{"compound": "VMnTl2Cl6", "space_group": "Fm-3m", "method": "r²SCAN+rVV10", "net spin moment [μB/atom]": 0.0}
{"compound": "magnesium metagermanate ilmenite", "method": "r²SCAN+rVV10", "net spin moment [μB/atom]": 0.0}
{"compound": "Sn3KSbTe5", "space_group": "R3m", "method": "r²SCAN+rVV10", "net spin moment [μB/atom]": 0.0}
{"compound": "CsBrClF", "space_group": "P4mm", "method": "r²SCAN+rVV10", "net spin moment [μB/atom]": 0.0}